strained cells' stresses (r²SCAN+rVV10) predicts that MgTe9 (space group No. 5) (temperature: 600, bands: hse06, carriers: holes, doping: 19) has a longitudinal modulus M passed to AMSET of 45 GPa.

PBEsol predicts that a (130)-oriented surface of Nb3CAs (space group No. 63) has an E_vac − EF of 4.10 eV.